Simulation summary

- InGaZnO₄ in the amorphous phase, O atom (bonded to 1 In, 1 Ga and 2 Zn; to 1 In, 1 Ga and 1 Zn without the defect; 3.71 Å from the defect) at an O vacancy holding one H (charge +1; as H on metal; the missing O was bonded to 1 Ga and 2 Zn; nearest metals Zn at 1.8 Å, Zn at 2.6 Å, Ga at 3.5 Å, Zn at 3.6 Å and Zn at 3.6 Å): LAK on r2SCAN geometries (remark: such values missed their lab check; a learned potential made the glass; includes a lasting rearrangement of the glass) ¹⁷O QCC (C_Q) 2.94 MHz